We ran DFT (r2SCAN) on a (10-11) slab of Ag2Pt3 (R-3m, rhombohedral) (9.6-Å-thick slab) and found that its computed energy gap is 0.00 eV.
Experimentally, bulk B2Ta (P6/mmm) has a band gap of 0 eV (metallic, no gap). We ran BLYP on a (11-20) slab of hexagonal B2Ta (9.3-Å-thick slab) and found that its computed energy gap is 0.00 eV.